DFT results

Crystal & Space group & System & Method & Result \\
\hline
Hf10Ga6C & No. 162 & - & HISS & density of states within about 0.4 eV of the Fermi level 0.484 states/eV per atom \\
AlB2N2P & P3m1 & Si substituting for N (site 2 of 4), 25% Si & DFT-r2SCAN & density of states within about 0.4 eV of the Fermi level 0.113 states/eV per atom \\
Zr2AgIn & No. 139 & neutral Vac(In), 32-atom cell & DFT-PBEsol & density of states within about 0.4 eV of the Fermi level 0.964 states/eV per atom \\
Ra2ScWO6 & No. 225 & - & HSE03 & density of states within about 0.4 eV of the Fermi level 0.264 states/eV per atom \\
Pd9Te16N2 & R3m & far pair & HISS & density of states within about 0.4 eV of the Fermi level 0.383 states/eV per atom \\
Nb4ZnSnC2 & No. 187 & Cd(Zn), 1 in 4 & HSE03 & density of states within about 0.4 eV of the Fermi level 0.406 states/eV per atom \\
Hf4Nb2TiC7 & No. 44 & N(C) (site 3 of 7), 1 in 14 & DFT-HSE06 & density of states within about 0.4 eV of the Fermi level 0.194 states/eV per atom \\
Sc3PtAu2In3 & No. 157 & Ni(Au), 1 in 6 & DFT-HSE06 & density of states within about 0.4 eV of the Fermi level 0.371 states/eV per atom \\
SrMgCu10 & No. 47 & neutral Vac(Cu) (site 4 of 5), 24-atom cell & DFT-r2SCAN & density of states within about 0.4 eV of the Fermi level 0.331 states/eV per atom \\
CaY3Ni8 & No. 8 & Cu(Ni) (site 3 of 4), 1 in 24 & r²SCAN+rVV10 & density of states within about 0.4 eV of the Fermi level 0.725 states/eV per atom \\
Ba3Ca & No. 12 & - & DFT-PBEsol & density of states within about 0.4 eV of the Fermi level 1.746 states/eV per atom \\
Ti5MnIr6 & Immm & Zr substituting for Ti (next to 8 Ir), 1 in 10 & DFT-r2SCAN & density of states within about 0.4 eV of the Fermi level 0.625 states/eV per atom; spin polarisation near the Fermi level -16.57 %; net spin moment of the cell 6.358 μB; largest spin moment on one atom 3.936 μB \\